Simulation summary

Calculations on one HCl molecule in hydrogenated amorphous SiCN with 39 atomic percent hydrogen (simulated as Si36N22C28H54) (at the bottleneck of one simulation cell, centered 0.97 Å from the nearest atom of the unperturbed glass, shortest guest–host contact H···H 1.86 Å) with PBE0-D3(BJ) on r2SCAN+rVV10 geometries (remark: not checked against measurements; the glass is a bond-switching model; for the intact gas, which may also react with the glass; the gas reacts beyond the saddle; one of the path's saddles is unconfirmed, so the barrier may be too low; the top is approximate, as no saddle converged) yield a barrier to permeation (highest point of the easiest path through the glass, relative to the free gas) of 0.60 eV and a barrier to diffusion (highest point of the easiest path through the glass, relative to the lowest site) of 0.99 eV.

With PBE0-D3(BJ) on r2SCAN+rVV10 geometries, we obtain for one Kr atom in AlN in non-crystalline form (single-cell bottleneck, center-to-nearest-atom distance 1.99 Å in the pristine glass, closest approach 2.35 Å between Kr and Al) (remark: not checked against measurements; a learned potential made the glass; bonds of the glass change; a lower path may be missing) a barrier to permeation (highest point of the easiest path through the glass, relative to the free gas) of 8.05 eV and a barrier to diffusion (highest point of the easiest path through the glass, relative to the lowest site) of 4.24 eV.

Calculations on one He atom in ZrO2 in non-crystalline form (closest guest–host pair He···O at 2.23 Å, in one cell's bottleneck, bounded by a ring of 4 Zr plus 4 O and centred 0.52 Å from the nearest atom of the glass without the guest) with rev-vdW-DF2 on r2SCAN+rVV10 geometries (remark: not checked against measurements; a learned potential made the glass; bonds of the glass change) yield a barrier to permeation (highest point of the easiest path through the glass, relative to the free gas) of 1.87 eV and a barrier to diffusion (highest point of the easiest path through the glass, relative to the lowest site) of 1.65 eV.

With r2SCAN+rVV10, we obtain for one H2O molecule in amorphous silicon oxycarbide with 9% C and no H (modelled as Si42C10O64) (at one cell's bottleneck, in a ring of 7 Si, 2 C and 5 O atoms, centred 1.54 Å from the nearest atom of the undisturbed glass, closest contact H to O 1.69 Å) (remark: not checked against measurements; the glass is a bond-switching model; for the intact gas, which may also react with the glass) a barrier to permeation (highest point of the easiest path through the glass, relative to the free gas) of 0.75 eV, a barrier to diffusion (highest point of the easiest path through the glass, relative to the lowest site) of 1.35 eV and a zero-point correction to the barrier to permeation of 0.12 eV.

Calculations on one CO molecule in Si4O5N2 in non-crystalline form with r2SCAN on r2SCAN+rVV10 geometries (remark: not checked against measurements; a learned potential made the glass; for the intact gas, which may also react with the glass) yield a barrier to permeation (highest point of the easiest path through the glass, relative to the free gas, median over 5 cells) of 1.84 eV.

With r2SCAN on r2SCAN+rVV10 geometries, we obtain for one CO molecule in Si32C16O48H32 model of organosilicate glass (SiCOH) in which one bridge in four is CH2 (remark: not checked against measurements; the glass is a bond-switching model; in some cells the top is approximate, as no saddle converged) a barrier to permeation (highest point of the easiest path through the glass, relative to the free gas, median over 5 cells) of 0.73 eV and a barrier to diffusion (highest point of the easiest path through the glass, relative to the lowest site, median over 5 cells) of 0.81 eV.

With PBE0-D3(BJ) on r2SCAN+rVV10 geometries, we obtain for one H2O molecule in Al2SiO5 in non-crystalline form (single-cell bottleneck, center-to-nearest-atom distance 1.8 Å in the pristine glass, closest approach 1.56 Å between H and O) (remark: not checked against measurements; a learned potential made the glass; bonds of the glass change; for the intact gas, which may also react with the glass) a barrier to permeation (highest point of the easiest path through the glass, relative to the free gas) of 0.76 eV and a barrier to diffusion (highest point of the easiest path through the glass, relative to the lowest site) of 2.39 eV.

With r2SCAN+rVV10, we obtain for one Kr atom in amorphous Al2O3 (at one cell's bottleneck, in a ring of 5 Al and 5 O atoms, centred 1.22 Å from the nearest atom of the undisturbed glass, closest contact Kr to O 2.44 Å) (remark: not checked against measurements; a learned potential made the glass; bonds of the glass change) a barrier to permeation (highest point of the easiest path through the glass, relative to the free gas) of 5.60 eV, a barrier to diffusion (highest point of the easiest path through the glass, relative to the lowest site) of 3.40 eV and a zero-point correction to the barrier to permeation of 0.03 eV.

Calculations on one HCl molecule in amorphous Si40O40N18C10H14 cell representing SiOCN with 11 at.% H (at one cell's bottleneck, in a ring of 8 Si, 1 C, 2 N and 5 O atoms, centred 2.19 Å from the nearest atom of the undisturbed glass, closest contact H to H 2.09 Å) with PBE0-D3(BJ) on r2SCAN+rVV10 geometries (remark: not checked against measurements; the glass is a bond-switching model; for the intact gas, which may also react with the glass) yield a barrier to permeation (highest point of the easiest path through the glass, relative to the free gas) of 0.45 eV and a barrier to diffusion (highest point of the easiest path through the glass, relative to the lowest site) of 0.96 eV.

With r2SCAN on r2SCAN+rVV10 geometries, we obtain for one H2 molecule in OSG network (SiCOH) of composition Si22C22O33H66 with as many CH3 groups as silicon atoms (at the bottleneck of one simulation cell, centered 1.32 Å from the nearest atom of the unperturbed glass, shortest guest–host contact H···H 2.02 Å) (remark: not checked against measurements; the glass is a bond-switching model) a barrier to permeation (highest point of the easiest path through the glass, relative to the free gas) of 0.37 eV and a barrier to diffusion (highest point of the easiest path through the glass, relative to the lowest site) of 0.37 eV.

Calculations on one He atom in hydrogenated amorphous SiCN with 21 atomic percent hydrogen (simulated as Si46N32C26H28) (at the limiting constriction of one cell, ringed by 8 Si, 4 C and 4 N atoms, centre 1.65 Å from the nearest atom of the unperturbed matrix, nearest contact He–H at 1.86 Å) with r2SCAN on r2SCAN+rVV10 geometries (remark: not checked against measurements; the glass is a bond-switching model) yield a barrier to permeation (highest point of the easiest path through the glass, relative to the free gas) of 0.52 eV and a barrier to diffusion (highest point of the easiest path through the glass, relative to the lowest site) of 0.52 eV.

Calculations on one NH3 molecule in methyl-terminated OSG (SiCOH) with Me/Si ≈ 0.33 (Si30C10O55H30 cell) (single-cell bottleneck, center-to-nearest-atom distance 1.25 Å in the pristine glass, closest approach 2.10 Å between H and O) with r2SCAN+rVV10 (remark: not checked against measurements; the glass is a bond-switching model; a lower path may be missing) yield a barrier to permeation (highest point of the easiest path through the glass, relative to the free gas) of 0.33 eV, a barrier to diffusion (highest point of the easiest path through the glass, relative to the lowest site) of 0.77 eV and a zero-point correction to the barrier to permeation of 0.08 eV.

With PBE0-D3(BJ) on r2SCAN+rVV10 geometries, we obtain for one Ne atom in Nb2O5 in non-crystalline form (closest guest–host pair Ne···O at 2.33 Å, in one cell's bottleneck, bounded by a ring of 5 Nb plus 5 O and centred 2.13 Å from the nearest atom of the glass without the guest) (remark: not checked against measurements; a learned potential made the glass) a barrier to permeation (highest point of the easiest path through the glass, relative to the free gas) of 0.83 eV and a barrier to diffusion (highest point of the easiest path through the glass, relative to the lowest site) of 0.85 eV.

Calculations on one H2 molecule in amorphous Si28B24N54C8H10 cell representing SiBCN with 8 at.% H (one simulation cell's bottleneck, Si8B3N11 ring, centered 1.91 Å from the closest atom of the pristine glass, closest contact H···H = 1.86 Å) with rev-vdW-DF2 on r2SCAN+rVV10 geometries (remark: not checked against measurements; the glass is a bond-switching model; for the intact gas, which may also react with the glass) yield a barrier to permeation (highest point of the easiest path through the glass, relative to the free gas) of 0.38 eV and a barrier to diffusion (highest point of the easiest path through the glass, relative to the lowest site) of 0.58 eV.

With r2SCAN on r2SCAN+rVV10 geometries, we obtain for one triplet O2 molecule in Si2N2O in non-crystalline form (single-cell bottleneck, center-to-nearest-atom distance 1.54 Å in the pristine glass, closest approach 2.22 Å between O and N) (remark: not checked against measurements; a learned potential made the glass; the search can miss sites where the gas takes an electron or reacts; for the intact gas, which may also react with the glass; the gas reacts beyond the saddle) a barrier to permeation (highest point of the easiest path through the glass, relative to the free gas) of 3.72 eV and a barrier to diffusion (highest point of the easiest path through the glass, relative to the lowest site) of 3.09 eV.

With r2SCAN+rVV10, we obtain for one Ne atom in low-density amorphous SiO2 (closest guest–host pair Ne···O at 2.51 Å, in one cell's bottleneck, bounded by a ring of 8 Si plus 8 O and centred 2.29 Å from the nearest atom of the glass without the guest) (remark: not checked against measurements; the glass is a bond-switching model) a barrier to permeation (highest point of the easiest path through the glass, relative to the free gas) of 0.12 eV, a barrier to diffusion (highest point of the easiest path through the glass, relative to the lowest site) of 0.27 eV and a zero-point correction to the barrier to permeation of 0.02 eV.